Computed values

PdPtAu [P4/nmm]; r²SCAN; density: 17.36 g/cm³; energy above competing phases: 17 meV/atom; cohesive energy: 4.44 eV/atom; states at Fermi level: 0.84 per eV per atom
Cs$_2$AgAu [R-3m]; PBE; density: 4.36 g/cm³; cohesive energy: 1.86 eV/atom
CuTaF$_8$ [C2/m], NSP calculation; r²SCAN; density: 5.17 g/cm³; cohesive energy: 4.47 eV/atom
Ba2TiTaO6 [Fm-3m]; r²SCAN; density: 7.47 g/cm³; energy above competing phases: -8 meV/atom; cohesive energy: 6.70 eV/atom; states at Fermi level: 0.24 per eV per atom
MgP$_2$ [Pa-3]; r²SCAN; density: 2.25 g/cm³; energy above competing phases: 486 meV/atom; cohesive energy: 2.88 eV/atom; states at Fermi level: 0.81 per eV per atom
Hf$_3$Co$_2$Si$_3$ [Cmcm]; PBE; density: 10.06 g/cm³; energy above competing phases: 7 meV/atom; cohesive energy: 6.21 eV/atom; states at Fermi level: 0.86 per eV per atom
K$_3$Co$_2$O$_5$ [P1]; r2SCAN+U; density: 3.10 g/cm³; energy above competing phases: 24 meV/atom
BaBe$_2$P$_2$ [P-3m1]; r2SCAN+rVV10; density: 3.86 g/cm³; energy above competing phases: 147 meV/atom; cohesive energy: 4.15 eV/atom
Sm$_2$Pt$_2$Cd [P4/mbm]; PBE; density: 11.43 g/cm³; energy above competing phases: 5 meV/atom; states at Fermi level: 0.73 per eV per atom
RbNaCdO$_2$ [C2/c]; r²SCAN; density: 4.68 g/cm³; energy above competing phases: -19 meV/atom; cohesive energy: 3.03 eV/atom
NaAgI$_2$ [I-42d]; r2SCAN+rVV10; density: 4.13 g/cm³; energy above competing phases: 80 meV/atom; cohesive energy: 2.59 eV/atom
K$_2$Cr$_3$SbO$_8$ [P-1]; r2SCAN+U; density: 4.08 g/cm³; energy above competing phases: -35 meV/atom
Rb$_3$Ni$_2$O$_4$ [Cmcm]; r²SCAN; density: 4.61 g/cm³; cohesive energy: 3.90 eV/atom; states at Fermi level: 0.44 per eV per atom
BaLa$_2$Th$_2$O$_8$ [R-3m]; r²SCAN; density: 7.85 g/cm³; energy above competing phases: 11 meV/atom; cohesive energy: 7.20 eV/atom
HgAu$_2$O$_2$ [P4$_1$2$_1$2]; r2SCAN+rVV10; density: 12.96 g/cm³; cohesive energy: 2.98 eV/atom; states at Fermi level: 0.06 per eV per atom
CrSbTe$_3$ [Pnma]; r2SCAN+rVV10; density: 6.32 g/cm³; cohesive energy: 3.10 eV/atom